Crystal  Symmetry  Theory  Remark  Result
Bi₈AlNi₈Pr₇  F-43m  HSE  4f levels left out  computed band gap 0.00 eV
InBi₃Se₆  R3m  HSE06+D3  -  volume 26.4 Å³ per atom